Rb2Cd2SSe2(110) surface (No. 12), 12.2 Å thick by GGA-PBEsol => electron affinity (EA) 2.41 eV
ordered AlAs0.6Sb0.4(010) surface (No. 8), 4.2 Å thick by HSE => specific surface energy 0.56 J/m2
intermetallic Ca2Ni (No. 63) by SevenNet-l3i5 (machine-learned potential) => arithmetic mean of the Voigt and Reuss shear moduli 12.93 GPa, Young's modulus (Voigt–Reuss–Hill average) 33.99 GPa, VRH Poisson's ratio 0.315, vL (polycrystal) 4.186 km s⁻¹, transverse elastic wave velocity in the polycrystal 2.176 km s⁻¹, θD^el 238.3 K
intermetallic HoAu2(001) surface (No. 139), 4.5 Å thick by GGA-PBEsol (remark: doubtful) => density of states within about 0.2 eV of the Fermi energy 1.349 states/eV per atom
AgGaP2Se6 (No. 163), two-dimensional structure, 2-layer by HSE12 => calculated band-gap energy 2.02 eV [lab value: bulk AgGaP2Se6 (α, orthorhombic, Pbca): band gap = 2.6 eV]
Cu2InAlTe4 (I-42m), (100) surface, 12.2 Å film by HISS => calculated minimum direct band gap 1.702 eV
Mo3SnS5Se3 (No. 156), neutral Sn antisite on the S site (Sn_{S}) (site 1 of 5), 36-site supercell by r2SCAN+D3(BJ) (remark: doubtful: the moment doesn't fit the electron count, so bands are partly filled on this k-mesh) => cell spin magnetic moment 1.25 μB, maximum local spin moment 0.174 μB
Ba2IrO3 (barium iridium oxide) (No. 71) by r²SCAN => atomic volume 17.5 Å^3/atom
Hf2CuGe2 (hafnium copper germanide) (No. 12), (001) surface plane, 8.6 Å thick by PET-MAD-S 1.6 (machine-learned potential) => specific surface energy 1.81 J/m2
V2Al3 (P4/m), In substituting for Al (next to 6 Al and 6 V), 1 in 18 by HSE => density of states within about 0.4 eV of the Fermi energy 0.431 states/eV per atom
TaPt2S2Se4 (No. 8), two-dimensional structure, 1-layer by HISS => calculated band-gap energy 0.00 eV
intermetallic La3Pd2Ag(11-20) surface (No. 167), 11.5 Å thick by GGA-PBEsol => specific surface energy 0.91 J/m2
intermetallic Nb3W2Mo(110) surface (No. 99), 9.0 Å thick by GGA-PBEsol => density of states within about 0.2 eV of the Fermi energy 0.864 states/eV per atom
Hf2SnSSe5 (Cm) by r2SCAN+D3(BJ) => a-axis lattice constant 6.545 Å, lattice parameter b 11.27 Å, c-axis length 6.226 Å
Ra2VNbO6 (radium vanadium niobium oxide) (No. 139), La on the Ra site (La_{Ra}), 1 of 6 replaced by HISS (remark: not the ground state) => cell spin magnetic moment 6.95 μB, maximum local spin moment 1.894 μB
Sr3ZrFe2O9 (P-3m1), neutral O vacancy (next to 1 Fe and 1 Zr), 45-atom cell by GGA-PBEsol => density of states within about 0.4 eV of the Fermi energy 0.281 states/eV per atom, DOS spin polarization near EF -36.00 %, cell spin magnetic moment 19.14 μB, maximum local spin moment 2.911 μB
YSO (Cmce), neutral Cu interstitial, 36-atom cell, from the pure elements by PET-OMat-S+D3(BJ) (machine-learned potential) => formation enthalpy 3.09 eV
HfCo4Al3 (P4/mmm), Nb substituting for Hf, 1 in 4 by r2SCAN+rVV10 => density of states within about 0.4 eV of the Fermi energy 0.401 states/eV per atom, DOS spin polarization near EF 48.41 %, cell spin magnetic moment 6.586 μB, maximum local spin moment 0.620 μB
Rb2AgNbS4, (010) film, about 14 Å thick, with Te for the outermost S by vdW-DF-cx => electron affinity (EA) 3.44 eV
MgZrSb (P4/nmm), (001) surface, 14.7 Å film by r2SCAN+rVV10 => work function Φ 3.85 eV
Zr2Sn4S5ClSe6 (No. 8), distant dopant pair by r2SCAN+D3(BJ) => pair interaction energy E_int (negative values indicate attraction) 0.142 eV
Ga3Al2PAs4 (No. 8) by GGA-PBEsol => atomic volume 22.2 Å^3/atom
intermetallic PtCu3(100) surface (No. 139), 9.3 Å thick by MEAM (force field) => specific surface energy 1.67 J/m2
In2GeS(110) surface (No. 122), 6.3 Å thick by GGA-PBEsol => IP 4.68 eV
intermetallic CaY3Ag4 (No. 123), neutral Y self-interstitial (Y_{i}), 32-site supercell by r²SCAN => density of states within about 0.4 eV of the Fermi energy 0.667 states/eV per atom
HfZrPtSe6 (hafnium zirconium platinum selenide) (No. 8) by r2SCAN+rVV10 => a-axis lattice constant 14.15 Å, lattice parameter b 3.746 Å, c-axis length 8.568 Å, calculated density 7.176 g/cm^3, average distance from each atom to its closest neighbor 2.579 Å, lattice angle β of the conventional cell 107.0 deg
Heusler TiNi2Ga (Fm-3m), (110) surface, 6.2 Å film by r²SCAN => specific surface energy 1.86 J/m2
intermetallic FeIr2 (No. 164) by MACE-MPA-0 (machine-learned potential) => arithmetic mean of the Voigt and Reuss shear moduli 151.2 GPa, Young's modulus (Voigt–Reuss–Hill average) 385.3 GPa, elastic constant C11 549.1 GPa, elastic constant C12 198.6 GPa, elastic constant C13 146.1 GPa, elastic constant C33 489.6 GPa
ordered Mg0.8Zn0.2Ag(110) surface (No. 123), 6.9 Å thick by HSE (remark: doubtful: it includes the strain energy of another functional's geometry) => specific surface energy 0.86 J/m2
intermetallic Nb2In5(100) surface (No. 127), 10.0 Å thick by r2SCAN+D3(BJ) => specific surface energy 1.64 J/m2
intermetallic Au2Cu2Sn (No. 107), Pd on the Au site (Pd_{Au}) (10-fold site), 1 of 10 replaced by HSE12 => density of states within about 0.4 eV of the Fermi energy 0.236 states/eV per atom
Mo2Rh2Pt5 (C2/m), (100) surface, 8.2 Å film by HSE => calculated band-gap energy 0.00 eV